Task: estimate the DFT-LDA result for germanium-site phosphorus (P_Ge) (site 3 of 7) in Ge₇C (Pm) (1-in-28 replacement) (remark: doubtful: it includes the strain energy of another functional's geometry).
Answer: energy of substitution 0.0 eV

Q: What does r2SCAN+rVV10 give for titanium-site tungsten (W_Ti) in TiFe₃C (Pm3̄m) (1-in-8 replacement)?
A: The energy of substitution is 1.8 eV.

Task: estimate the GGA-PBEsol result for copper-site nickel (Ni_Cu) in SrYCuSeTe₂ (Cmcm) (1-in-6 replacement) (remark: doubtful).
Answer: energy of substitution 0.5 eV

Task: estimate the PET-OMat-S (machine-learned potential) result for selenium-site bromine (Br_Se) in CaLaSe₂ (I4₁/amd) (1-in-16 replacement).
Answer: energy of substitution 1.1 eV

Q: What does r2SCAN meta-GGA give for germanium-site arsenic (As_Ge) (next to 4 Ni, 4 Pd and 1 Ti) in TiPdNi₂Ge₂ (P4mm) (1-in-8 replacement)?
A: The energy of substitution is -0.4 eV.

Q: What does optB88-vdW give for tin-site germanium (Ge_Sn) in Pd₆SnBi₂ (Cm) (1-in-4 replacement) (remark: doubtful: it includes the strain energy of another functional's geometry)?
A: The energy of substitution is 0.3 eV.

Q: What does PET-OMat-S (machine-learned potential) give for platinum-site iridium (Ir_Pt) in Pt₂AgSe₄ (I4₁/amd) (1-in-8 replacement)?
A: The energy of substitution is -0.3 eV.

Q: What does MACE-MPA-0 (machine-learned potential) give for phosphorus-site germanium (Ge_P) (next to 4 Ga) in InGa₃P₄ (Amm2) (1-in-16 replacement)?
A: The energy of substitution is 0.7 eV.

Task: estimate the GGA-PBEsol result for arsenic-site germanium (Ge_As) (site 1 of 2) in Sc₆P₂As₃Sb (P1̄) (1-in-9 replacement).
Answer: energy of substitution 1.6 eV

Q: What does r2SCAN meta-GGA give for titanium-site lithium (Li_Ti) in tetragonal STO (1-in-8 replacement)?
A: The energy of substitution is 10.7 eV.

Task: estimate the PET-OMat-S (machine-learned potential) result for titanium-site tungsten (W_Ti) (site 3 of 3) in HfNbTi₃C₅ (R3m) (1-in-12 replacement).
Answer: energy of substitution 1.3 eV

Q: What does SCAN+rVV10 give for boron-site phosphorus (P_B) in Sc₂Rh₅AlB₂ (P4/mbm) (1-in-8 replacement) (remark: doubtful: it includes the strain energy of another functional's geometry)?
A: The energy of substitution is -0.1 eV.

Q: What does r2SCAN+SOC give for niobium-site tantalum (Ta_Nb) (site 1 of 2) in Nb₄ZnAlC₂ (P6̄m2) (1-in-16 replacement)?
A: The energy of substitution is 0.0 eV.

Task: estimate the PET-OMat-S (machine-learned potential) result for Ge substituting for Sn (site 2 of 2) in Ti2Sn3Se10 (P-1) (1 in 6) (remark: doubtful: it includes the strain energy of another functional's geometry).
Answer: energy of substitution 0.6 eV

Q: What does SevenNet-0 (machine-learned potential) give for zirconium-site tantalum (Ta_Zr) (site 2 of 2) in Zr₂WMoS₈ (Pm) (1-in-8 replacement) (remark: doubtful: it includes the strain energy of another functional's geometry)?
A: The energy of substitution is 0.6 eV.

Q: What does MACE-MPA-0 (machine-learned potential) give for oxygen-site selenium (Se_O) (site 5 of 5) in yttrium pyrosilicate (P2₁/m) (1-in-28 replacement)?
A: The energy of substitution is 4.9 eV.

Q: What does GGA-PBEsol give for yttrium-site tantalum (Ta_Y) in ThSi2-type yttrium disilicide (1-in-10 replacement)?
A: The energy of substitution is 2.8 eV.

Q: What does GGA-PBEsol give for aluminum-site mercury (Hg_Al) in Ga₃AlPAs₃ (Pc) (1-in-4 replacement)?
A: The energy of substitution is 1.3 eV.

Q: What does GGA-PBEsol give for arsenic-site phosphorus (P_As) (site 1 of 2) in dicobalt arsenide (P6̄2m) (1-in-9 replacement)?
A: The energy of substitution is -1.5 eV.

Q: What does PET-MAD-S 1.6 (machine-learned potential) give for silicon-site aluminum (Al_Si) (next to 6 Pt and 3 Zr) in Zr₃Pt₄Si₄ (C2/m) (1-in-12 replacement)?
A: The energy of substitution is -0.6 eV.

Task: estimate the r2SCAN+D3(BJ)-ATM result for silicon-site molybdenum (Mo_Si) in stannite Cu₂HgSiTe₄ (I4̄2m) (1-in-5 replacement).
Answer: energy of substitution 1.1 eV

Q: What does SG4 give for Al substituting for Zn in BeZnS2 (Pna21) (1 in 8)?
A: The energy of substitution is 1.6 eV.

Task: estimate the HSE06 hybrid DFT result for Be substituting for B in Al6BAs7 (R3m) (1 in 4) (remark: doubtful: it includes the strain energy of another functional's geometry).
Answer: energy of substitution -1.0 eV

Q: What does GGA-PBEsol give for Sr substituting for Pb in β-PbO2 (P42/mnm) (1 in 8) (remark: doubtful)?
A: The energy of substitution is -0.3 eV.

Q: What does r2SCAN meta-GGA give for Te substituting for S in Pd3Sn2S2 (I213) (1 in 8)?
A: The energy of substitution is 0.5 eV.

Task: estimate the HSE06 hybrid DFT result for S substituting for N (next to 1 Al and 3 Ga) in InGa5Al2N8 (P-4m2) (1 in 16) (remark: doubtful: the cell isn't fully relaxed).
Answer: energy of substitution 2.1 eV

Q: What does GGA-PBEsol give for boron-site carbon (C_B) in Sc₂Rh₅B₂Si (P4/mbm) (1-in-8 replacement)?
A: The energy of substitution is 2.1 eV.

Q: What does GGA-PBEsol give for substitutional carbon (C_Si) (site 6 of 9) in silicon (P2₁/m) (1-in-36 replacement)?
A: The energy of substitution is 1.6 eV.

Q: What does r2SCAN+rVV10 give for oxygen-site nitrogen (N_O) (site 4 of 4) in SrCaSn₂O₆ (Pmn2₁) (1-in-24 replacement) (remark: doubtful: it includes the strain energy of another functional's geometry)?
A: The energy of substitution is 5.2 eV.

Task: estimate the r2SCAN+rVV10 result for oxygen-site nitrogen (N_O) (site 2 of 3) in SrHfV₂O₈ (C2/m) (1-in-32 replacement) (remark: doubtful: it includes the strain energy of another functional's geometry).
Answer: energy of substitution 5.3 eV

Task: estimate the r2SCAN meta-GGA result for gallium-site silicon (Si_Ga) in GaAl₃N₃P (Cm) (1-in-4 replacement).
Answer: energy of substitution 1.4 eV

Q: What does PET-OMat-S (machine-learned potential) give for Ni substituting for Fe in W2FeB2 (P4/mbm) (1 in 6)?
A: The energy of substitution is 0.1 eV.